First-principles data

sapphire (aluminum(III) oxide), defect pair of oxygen-site nitrogen and copper at an interstitial site (N_O–Cu_i), charge state +1, total spin 1/2, approximate point group C1 by DFT-HSE06 -> total net spin on aluminum atoms 0.01 electrons, total net spin on copper atoms 0.63 electrons, total net spin on nitrogen atoms 0.16 electrons, total net spin on oxygen atoms 0.20 electrons